DFT results

Ir1 Nb2 O8 Ru1 in Imm2, +1.5% (001) biaxial strain | HSE | theoretical energy gap 1.41 eV
Ba1 Cu2 Sn2 Y1 in P$\bar{3}$m1, in the BaYCu$_2$Pb$_2$ lattice | r²SCAN | theoretical energy gap 0.00 eV
Ga1 Mg2 in Pnma | LDA (remark: doubtful: it includes the strain energy of another functional's geometry) | ΔH$_f$ -0.14 eV atom⁻¹ [experiment: Ga1 Mg2 (P-62c): formation enthalpy = -35.1 kJ/mol (referred to solid Mg and solid Ga)]
Br6 Cs2 K1 Mo1 in Fm$\bar{3}$m | r2SCAN+rVV10 | theoretical energy gap 2.37 eV
Ag3 O1 P1 Se3 in Cm | SevenNet-0 (machine-learned potential) | bulk modulus B 25 GPa
B2 N1 P1, isolated sheet | GGA-PBEsol | lowest zone-center optical phonon frequency (negative if imaginary) 201.2 cm^-1
Kr in Fm-3m, at 4 GPa | HSE06+D3 | volume 33.5 Å^3/atom
Br3 La1 in R$\bar{3}$, in the YBr$_3$ lattice | HSE12 | average electron effective mass 1.22 m_0